Computed values

When C on Ge's site next to a vacancy of Ge in diamond-cubic Ge (Fd-3m) (at the measured lattice, charge -1, spin 1/2, about Cs symmetry, nucleus: Ge with 4 Ge at 2.45 to 2.46 Å, 5.81 Å from the atom with the most spin) is calculated with r²SCAN on HSE06 geometries (remark: sensitive to the k-mesh; the isotropic part lacks core polarization), the isotropic component of the germanium-73 hyperfine tensor is -3.28 MHz and the ⁷³Ge dipolar hyperfine constant T (A∥ = a_iso + 2T) is -0.76 MHz.
When (H₂)_i in amorphous In–Ga–Zn–O (In:Ga:Zn = 3:1:1) (mean over sites beside voids) is calculated with DD-PBE0 + transition-state theory with r²SCAN prefactors (remark: a learned potential made the glass; not checked against measurements), the log10 of the lowest-energy-barrier H₂ hop rate per second at 100 °C (charge 0) is -1.8, the log10 of the lowest-energy-barrier H₂ hop rate per second at 250 °C (charge 0) is 2.2 and the log10 of the lowest-energy-barrier H₂ hop rate per second at 400 °C (charge 0) is 4.4.